DFT results

InB3N2P2 in Pmm2 (+3% biaxial strain in the (010) plane) was studied in HSE, where its calculated VBM–CBM gap equals 0.65 eV.